Formula  Space group  System  Method  Remark  Result  expt.
gas-phase silylation Ru(dmpd)2 + SiH4 → Ru(SiH3)(dmpd) + Hdmpd  -  Hdmpd: 2,4-dimethyl-1,3-pentadiene, dmpd: 2,4-dimethylpentadienyl  ωB97X-D3(BJ)  -  Ru–Si internuclear separation for the new bond in the first-listed product 2.38 Å; Mayer bond order between the newly bonded Ru and Si atoms in the first product 0.92; partial atomic charge (Hirshfeld) on Ru in product 1 0.33 e; length of the new hydrogen–carbon bond in the second reaction product 1.10 Å; Mayer bond order of the new H-C bond in the second product 0.96  -
O vacancy close to the Si(001)/SiO2 interface  -  1.5 Å into the amorphous SiO2 from interface 2, at a site bonded to 2 Si, Fermi level at the VBM of Si, against O2 molecules  r2SCAN meta-GGA  one site in one model; not checked against measurements  formation energy of the 0 charge state 5.36 eV  -
substitutional Gd_Hf defect at the (010) 180° domain wall of Pca2_1 Hf0.5Zr0.5O2  -  with the tetragonal pattern kept and the polar layers in register, cations ordered in planes that alternate along c, charge -1, defect at (0, 0, 0) of the non-polar parent's cell, one defect per 53 Å² of wall, wall moving with oxygen staying in its cation tetrahedron  r²SCAN+rVV10  not checked against measurements  Eb of the pristine domain wall (same wall area) 0.141 eV  -
hexagonal AlN (layered, sheets fixed flat) with an average Sc cation-site occupancy of 33.3% and the dopants limited to every second layer perpendicular to c  -  stress-free, Al32Sc16N48 cell  r2SCAN meta-GGA  -  a-axis lattice parameter 3.443 Å; c 4.288 Å  -
the reaction CF3C(O)CC(CF3)O* → CC(CF3)O* + CF3CO* on Ru(0001)  -  -  r²SCAN+rVV10//rev-vdW-DF2  not checked against measurements  ΔE of reaction with adsorbates at infinite separation -0.13 eV  -
Ga2O3 with an amorphous structure  -  Ga atom (with a share of the trapped electrons; neighbours O at 1.90, 1.93, 2.08 and 2.19 Å; nearest metal Ga at 2.42 Å; 1.79 Å from the defect) at an O vacancy (charge 0; the missing O was bonded to 3 Ga; nearest metals Ga at 1.3 Å, Ga at 1.8 Å, Ga at 1.9 Å, Ga at 3.2 Å and Ga at 3.4 Å)  r2SCAN meta-GGA  such values missed their lab check; a learned potential made the glass; includes a lasting rearrangement of the glass; the sign means little, as η is near 1  ⁷¹Ga C_Q -15.6 MHz; quadrupole asymmetry parameter η 0.93  -
cubic copper (Cu)  Fm-3m, No. 225  (701) surface, unreconstructed, vicinal to (100)  DFT (PBEsol)  not checked against measurements  vacuum work function 4.55 eV  Cu (Fm-3m): work function 4.8 eV (surface before alkali metal deposition)
wurtzite gallium(III) nitride  P63mc, No. 186  Cu replacing Ga (CuGa), charge 0, spin 1, about Cs symmetry, nucleus: Ga with 4 N at 1.94 to 1.96 Å, 3.23 Å from the atom with the most spin  HSE06 hybrid DFT  the isotropic part lacks core polarization  ⁶⁹Ga principal hyperfine coupling constant (smallest in magnitude) -17.9 MHz; ⁶⁹Ga principal hyperfine coupling constant (second largest in magnitude) -20.8 MHz; principal value of A(⁶⁹Ga) with the greatest magnitude -22.0 MHz  -
reaction TaCp(CO)2* → Ta(CO)2* + (Cp)* on Si-terminated TaSi2(10-12)  -  -  harmonic transition-state theory on optB88-vdW//rev-vdW-DF2  the same calculation in rev-vdW-DF2 missed its lab check on barriers; the surface itself rearranges; DFT didn't follow the whole path  log10 of the forward rate coefficient in s⁻¹ at 200 °C -11.8; log10 of the forward rate coefficient in s⁻¹ at 300 °C -7.6; log10 of the forward rate coefficient in s⁻¹ at 400 °C -4.6; log10 of the reverse rate constant in s⁻¹ at 300 °C, per site at unit coverages 1.3  -
amorphous In-Zn oxide (In:Zn = 1:5)  -  Zn atom (bonded to 4 O at 1.88 to 2.08 Å) (the lower in coupling of 2 such), defect-free, quenched sample 1  LAK on r²SCAN geometries  such values missed their lab check; a learned potential made the glass  ⁶⁷Zn NQCC (C_Q) -30.3 MHz  -
ZnEt2 adsorbed on AlN(0001), with NH2 on three in four of the top Al atoms and NH3 on the rest  -  coverage 1.00 per nm², intact  rev-vdW-DF2//r²SCAN+rVV10  not checked against measurements; the slab has an unscreened polarization field  adsorption energy, negative when adsorption is favourable -0.47 eV  -
F-terminated m-ZrO2(-111) (18.0 F nm⁻²)  -  reaction Zr* + 4 F* + 3 C2H6(g) → Zr vacancy + ZrF(C2H5)3(g) + 3 HF(g) at a top Zr atom (originally bonded to already come out onto the surface, 6.4 Å from its site, and has 6 F), in a rebuilt form of the surface, 1.33 nm² cell  r²SCAN+rVV10  this method missed its lab check on which materials etch; the surface has many rebuilt forms, and lower ones may exist; the surface is metastable, as it has a lower form  total reaction energy per atom removed 10.13 eV  -
aqueous cleavage of the B-N bond of B(OH)2-NHB(NH2)2 (a cluster model of boron nitride) by OH⁻  -  3 further explicit waters, etchant at 1 mol/L, associative path  DLPNO-CCSD(T)/CBS//B3LYP-D4 plus ωB97M-V/SMD solvation  this method missed its lab check  Gibbs free energy of the product complex relative to the separated reactants at 25 °C -21.0 kJ mol⁻¹  -
alpha-aluminium oxide  R-3c, No. 167  Mg replacing Al (MgAl), charge 0, spin 1/2, about C1 symmetry, nucleus: Al with 6 O at 1.83 to 2.05 Å, 2.05 Å from the atom with the most spin  HSE06 hybrid DFT  the isotropic part lacks core polarization  smallest-magnitude principal component of A(²⁷Al) -7.36 MHz; principal ²⁷Al hyperfine coupling of second-largest magnitude -9.65 MHz; largest-magnitude principal component of A(²⁷Al) -10.0 MHz  -
anatase TiO2 with 1 Ba for Ti and 1 O vacancy in 12 formula units  -  lowest arrangement found, stress-free, space group P1, the ideal anatase cell's axes a ≤ b  PBEsol on r²SCAN+rVV10 geometries  not checked against measurements; the anatase cell is partly reconstructed  mean O Born charge Z* parallel to a -2.87 e; average Born dynamical charge of O along b -3.07 e; ⟨Z*cc⟩ of O -2.71 e  -
IrCl3* + SiH3* → IrCl2* + SiH3Cl* on Ir(111)  -  -  RPBE//rev-vdW-DF2  this method puts whole depositions too far uphill; a bond is so stretched that an adsorbate may be little more than its pieces  ΔE of reaction with adsorbates at infinite separation 0.40 eV  -